Simulation summary

Task: estimate the vdW-DF3-opt2 result for AsP₆ in No. 3.
Answer: volume 24.2 Å³ per atom

Q: What does r²SCAN give for B₁₈CrTi₈ in No. 191?
A: The shear modulus is 256 GPa and the Young's modulus is 575 GPa.

Task: estimate the r²SCAN result for Co₂NaSi₄ in No. 166.
Answer: formation energy -0.29 eV per atom

Q: What does r²SCAN give for Ge₁₆IrPt₁₅Ti₁₆ in No. 217?
A: The shear modulus is 61 GPa and the Young's modulus is 163 GPa.

Task: estimate the HSE06 result for ZnS2 in P-421m.
Answer: calculated band gap 3.10 eV
Experimentally, ZnS2 (Pa-3) has a band gap of 2.7 eV.

Q: What does r²SCAN give for FeN₂Si in No. 9?
A: The density is 4.54 g/cm³, the energy above competing phases is 72 meV/atom and the cohesive energy is 5.46 eV/atom.

Task: estimate the r²SCAN result for a (112)-oriented Al₂MoTi surface in No. 139.
Answer: work function 4.51 eV

Task: estimate the PBEsol result for BaCu₂Ga in No. 166.
Answer: density 6.37 g/cm³ and states at Fermi level 0.48 per eV per atom